First-principles data

At the DFT (r2SCAN) level, SrP3 (C2/m) shows a computed largest Eg near the Fermi energy of 0.582 eV and a computed energy gap between occupied and unoccupied states of 0.582 eV.

At the MS0 level, a Pd2CuAl(100) slab (I4/mmm) (10.0 Å film) shows an electron work function of 4.57 eV.